Crystal	Functional	Remark	Thermochemical onset at 0 K [eV]
the gas-phase dissociative ionization e⁻ + SbHBr → SbBr⁺ + H + 2 e⁻	PBE0-D3(BJ)//ωB97X-D3(BJ)	not checked against measurements	10.69